Computed values

- β-NaOH·4H2O: r2SCAN+rVV10 B/G 2.35, speed of sound (longitudinal) 4.18 km/s, transverse sound velocity 2.18 km/s, Debye-averaged speed of sound 2.44 km/s, Debye temp. 363 K, theoretical minimum κL 1.2 W/m-K